First-principles data

According to r²SCAN ΔSCF, an O atom (neighbours Zn at 1.99 Å (which has 4 O), In at 2.16 Å (5 O), In at 2.17 Å (6 O), In at 2.46 Å (3 O); 2.4 Å from the defect) at an O vacancy (charge 0; the missing O was bonded to 3 In and 1 Ga; nearest metals In at 1.4 Å, Ga at 2.1 Å, In at 2.3 Å, In at 2.6 Å and Zn at 3.3 Å) in amorphous multicomponent oxide with In, Ga and Zn cations in a mole ratio of 3:2:1 (remark: not checked against measurements; a learned potential made the glass; it may ionize in a larger cell) has a ΔBE(O 1s) relative to the O mean in the defect-free film of 0.05 eV.